Calculated properties

| compound | space group | case | method | remark | result |
|---|---|---|---|---|---|
| ZrNi2As2 | I4/mmm | - | RPA@r2SCAN | - | enthalpy of formation -0.53 eV atom⁻¹ |
| tetragonal Cu₃PS₄ | #121 | - | optB88-vdW | - | calculated direct gap E_g,dir 1.135 eV |
| tetragonal In₅Sn₃ | #123 | - | WC | - | calculated band-gap energy 0.00 eV |
| tetragonal HfNi₂Si₂ | #139 | -0.5% uniaxial strain along [110] | DFT (PBEsol) | - | mean atomic volume 13.2 A^3/atom |
| orthorhombic Cd₂Pb₃S₃Se₂ | #44 | - | DFT-LDA | - | electron effective mass 0.90 mₑ |
| tetragonal HfIrIn₅ | #123 | - | r2SCAN+D3(BJ)+SOC | - | near-Fermi-level density of states (DOS, window half-width ≈ 0.2 eV) 0.415 states/eV per atom |
| CaBi2HfO6 | R3 | - | r2SCANh | - | calculated direct gap E_g,dir 4.332 eV |
| orthorhombic Nb₂Si₂CGe₃ | #35 | - | r2SCAN+rVV10 | - | near-Fermi-level density of states (DOS, window half-width ≈ 0.2 eV) 0.541 states/eV per atom |
| rhombohedral Ag₂Zn₃Tl₃ | #155 | - | OFR2 | - | mean atomic volume 20.2 A^3/atom |
| trigonal TaNbInC | #164 | - | MGGAC | - | near-Fermi-level density of states (DOS, window half-width ≈ 0.2 eV) 0.393 states/eV per atom |
| tetragonal VSiSe | #129 | on the lattice of NbSiSe | r2SCAN+rVV10 | - | mean nearest-neighbor separation 2.538 angstrom; average nearest-neighbor distance at the 8-coordinate V site 2.596 angstrom |
| L10 TiIr | - | -0.8% uniaxial strain along [110] | DFT-LDA | - | near-Fermi-level density of states (DOS, window half-width ≈ 0.2 eV) 1.018 states/eV per atom; average electron speed at the Fermi level 4.215 10⁵ m/s; elastic strain energy 0.440 meV per atom; axial stress under uniaxial loading (tensile positive) -1.611 GPa |
| orthorhombic ZrNbVN₃ | #44 | -2.4% biaxial strain in the (001) plane | MACE-MPA-0 (machine-learned potential) | - | mean atomic volume 10.6 A^3/atom |
| tetragonal Cs₂FeBrF₆ | #139 | spins ferromagnetic | r2SCAN meta-GGA | doubtful: the cells may differ in a second way, such as a distortion that only some of them made, so their differences needn't come from the stated change | mean atomic volume 19.9 A^3/atom |
| orthorhombic Ca₂CoPdZn | #44 | - | DFT (PBEsol) | - | enthalpy of formation -0.28 eV atom⁻¹ |
| IrRh5Al8 | P2/m | +0.75% biaxial strain in the (001) plane | r2SCAN meta-GGA | - | mean atomic volume 14.8 A^3/atom |
| rhombohedral MnZn₃Te₄ | #160 | spins parallel | TPSSh | - | maximum atom-resolved spin moment 4.331 Bohr magnetons |
| trigonal ordered TaReS₁.₅Te₂.₅ | #156 | - | r2SCAN+rVV10 | doubtful | net magnetization 0.19 μ_B/atom |
| tetragonal NpF₄ | #141 | - | r2SCAN meta-GGA | - | net magnetization 0.60 μ_B/atom |
| tetragonal Li₂GeI₄ | #139 | - | r2SCAN+rVV10 | - | mean atomic volume 35.3 A^3/atom |
| tetragonal ZrNi₂Si₂ | #139 | +1% biaxial strain in the (001) plane | DFT (PBEsol) | - | calculated band-gap energy 0.00 eV |
| Ba2IrO4 | I4/mmm | -1% biaxial strain in the (001) plane | HISS+SOC | - | near-Fermi-level density of states (DOS, window half-width ≈ 0.2 eV) 0.159 states/eV per atom; elastic strain energy 3.161 meV per atom; avg. in-plane stress (+ = tension) -3.467 GPa |
| TaCr5 | Cmmm | - | DFT (PBEsol) | without LO-TO splitting | ω_max(Γ) 333 cm-1 |
| tetragonal Sr₂Pd₃CuBi₄ | #115 | - | mBEEF | - | near-Fermi-level density of states (DOS, window half-width ≈ 0.2 eV) 0.416 states/eV per atom |